Simulation summary

r²SCAN predicts that a Na-for-In substitution (Na_In) in InAl3P4 [P-43m, cubic] (chemically ordered alloy) has a nearest-neighbour distance dNN of Na (neighbour: P), charge 0 of 2.63 Å, a Na displacement from the ideal lattice site, charge state 0 of 0.09 Å, a nearest-neighbour distance dNN of Na (neighbour: P), charge -1 of 2.62 Å, a Na displacement from the ideal lattice site, charge state -1 of 0.01 Å, a nearest-neighbour distance dNN of Na (neighbour: P), charge -2 of 2.59 Å and a Na displacement from the ideal lattice site, charge state -2 of 0.02 Å.